Computed values

scalar-relativistic r2SCAN predicts that an isolated pair of neutral V and Co atoms (lowest electronic state found, classical scattering by the repulsive part of the potential, Co striking V at rest, by laboratory energy) (remark: not checked against measurements) has an elastic stopping cross section at 216 eV of 308 eV Å², an elastic stopping cross section at 647 eV of 582 eV Å², an elastic stopping cross section at 2157 eV of 1070 eV Å² and an elastic stopping cross section at 6471 eV of 1670 eV Å².
scalar-relativistic r2SCAN predicts that a single gas-phase pair of neutral Be and Pd atoms (lowest electronic state found, classical scattering by the repulsive part of the potential, Pd striking Be at rest, by laboratory energy) (remark: not checked against measurements) has an elastic stopping cross section at 1281 eV of 404 eV Å², an elastic stopping cross section at 3843 eV of 676 eV Å², an elastic stopping cross section at 12808 eV of 1000 eV Å² and an elastic stopping cross section at 38425 eV of 1270 eV Å².
scalar-relativistic r2SCAN gives an isolated pair of neutral Y and Ag atoms (lowest electronic state found, classical scattering by the repulsive part of the potential, Y striking Ag at rest, by laboratory energy) (remark: not checked against measurements) an elastic stopping cross section at 182 eV of 433 eV Å², an elastic stopping cross section at 547 eV of 836 eV Å², an elastic stopping cross section at 1824 eV of 1610 eV Å² and an elastic stopping cross section at 5473 eV of 2550 eV Å².
scalar-relativistic r2SCAN gives a single gas-phase pair of neutral He and Sc atoms (lowest electronic state found, classical scattering by the repulsive part of the potential, He striking Sc at rest, by laboratory energy) (remark: not checked against measurements) an elastic stopping cross section at 109 eV of 20.9 eV Å², an elastic stopping cross section at 327 eV of 28.4 eV Å², an elastic stopping cross section at 1089 eV of 34.5 eV Å² and an elastic stopping cross section at 3267 eV of 31.7 eV Å².
scalar-relativistic r2SCAN gives a single gas-phase pair of neutral Kr and Lu atoms (lowest electronic state found, classical scattering by the repulsive part of the potential, Kr striking Lu at rest, by laboratory energy) (remark: not checked against measurements) an elastic stopping cross section at 148 eV of 330 eV Å², an elastic stopping cross section at 444 eV of 615 eV Å², an elastic stopping cross section at 1479 eV of 1140 eV Å² and an elastic stopping cross section at 4437 eV of 1900 eV Å².
scalar-relativistic r2SCAN predicts that an isolated pair of neutral Rb and Pb atoms (lowest electronic state found, classical scattering by the repulsive part of the potential, Rb striking Pb at rest, by laboratory energy) (remark: not checked against measurements) has an elastic stopping cross section at 141 eV of 336 eV Å², an elastic stopping cross section at 424 eV of 628 eV Å², an elastic stopping cross section at 1412 eV of 1180 eV Å² and an elastic stopping cross section at 4237 eV of 1930 eV Å².
scalar-relativistic r2SCAN gives a single gas-phase pair of neutral B and Al atoms (lowest electronic state found, classical scattering by the repulsive part of the potential, Al striking B at rest, by laboratory energy) (remark: not checked against measurements) an elastic stopping cross section at 350 eV of 241 eV Å², an elastic stopping cross section at 1049 eV of 346 eV Å², an elastic stopping cross section at 3496 eV of 454 eV Å² and an elastic stopping cross section at 10488 eV of 449 eV Å².
scalar-relativistic r2SCAN gives a single gas-phase pair of neutral Li and Cu atoms (lowest electronic state found, classical scattering by the repulsive part of the potential, Li striking Cu at rest, by laboratory energy) (remark: not checked against measurements) an elastic stopping cross section at 111 eV of 29.2 eV Å², an elastic stopping cross section at 333 eV of 44.6 eV Å², an elastic stopping cross section at 1109 eV of 60.4 eV Å² and an elastic stopping cross section at 3328 eV of 70.3 eV Å².
scalar-relativistic r2SCAN gives an isolated pair of neutral V and Te atoms (lowest electronic state found, classical scattering by the repulsive part of the potential, Te striking V at rest, by laboratory energy) (remark: not checked against measurements) an elastic stopping cross section at 350 eV of 668 eV Å², an elastic stopping cross section at 1051 eV of 1230 eV Å², an elastic stopping cross section at 3505 eV of 2110 eV Å² and an elastic stopping cross section at 10515 eV of 3270 eV Å².
scalar-relativistic r2SCAN gives an isolated pair of neutral Be and Pb atoms (lowest electronic state found, classical scattering by the repulsive part of the potential, Pb striking Be at rest, by laboratory energy) (remark: not checked against measurements) an elastic stopping cross section at 2399 eV of 527 eV Å², an elastic stopping cross section at 7197 eV of 880 eV Å², an elastic stopping cross section at 23991 eV of 1340 eV Å² and an elastic stopping cross section at 71973 eV of 1750 eV Å².
scalar-relativistic r2SCAN predicts that a single gas-phase pair of neutral N and Ar atoms (lowest electronic state found, classical scattering by the repulsive part of the potential, N striking Ar at rest, by laboratory energy) (remark: not checked against measurements) has an elastic stopping cross section at 135 eV of 107 eV Å², an elastic stopping cross section at 405 eV of 183 eV Å², an elastic stopping cross section at 1351 eV of 251 eV Å² and an elastic stopping cross section at 4052 eV of 294 eV Å².
scalar-relativistic r2SCAN gives a single gas-phase pair of neutral P and Au atoms (lowest electronic state found, classical scattering by the repulsive part of the potential, Au striking P at rest, by laboratory energy) (remark: not checked against measurements) an elastic stopping cross section at 736 eV of 695 eV Å², an elastic stopping cross section at 2208 eV of 1330 eV Å², an elastic stopping cross section at 7359 eV of 2370 eV Å² and an elastic stopping cross section at 22077 eV of 3610 eV Å².
scalar-relativistic r2SCAN predicts that an isolated pair of neutral K and Ba atoms (lowest electronic state found, classical scattering by the repulsive part of the potential, Ba striking K at rest, by laboratory energy) (remark: not checked against measurements) has an elastic stopping cross section at 451 eV of 807 eV Å², an elastic stopping cross section at 1354 eV of 1400 eV Å², an elastic stopping cross section at 4512 eV of 2280 eV Å² and an elastic stopping cross section at 13537 eV of 3370 eV Å².
scalar-relativistic r2SCAN predicts that a single gas-phase pair of neutral Sn and Ir atoms (lowest electronic state found, classical scattering by the repulsive part of the potential, Sn striking Ir at rest, by laboratory energy) (remark: not checked against measurements) has an elastic stopping cross section at 162 eV of 427 eV Å², an elastic stopping cross section at 485 eV of 847 eV Å², an elastic stopping cross section at 1618 eV of 1630 eV Å² and an elastic stopping cross section at 4853 eV of 2760 eV Å².
scalar-relativistic r2SCAN gives an isolated pair of neutral Re and Pt atoms (lowest electronic state found, classical scattering by the repulsive part of the potential, Pt striking Re at rest, by laboratory energy) (remark: not checked against measurements) an elastic stopping cross section at 205 eV of 542 eV Å², an elastic stopping cross section at 614 eV of 1120 eV Å², an elastic stopping cross section at 2048 eV of 2260 eV Å² and an elastic stopping cross section at 6143 eV of 4010 eV Å².
scalar-relativistic r2SCAN gives the isolated neutral P–P diatomic system (lowest electronic state found, classical scattering by the repulsive part of the potential, P striking P at rest, by laboratory energy) (remark: not checked against measurements) an elastic stopping cross section at 200 eV of 302 eV Å², an elastic stopping cross section at 600 eV of 481 eV Å², an elastic stopping cross section at 2000 eV of 727 eV Å² and an elastic stopping cross section at 6000 eV of 894 eV Å².